First-principles data

[RPBE] L12 Fe3Ga in Pm-3m, (111) surface: RPBE-calculated sulfur adsorption energy ΔE_S* = -1.68 eV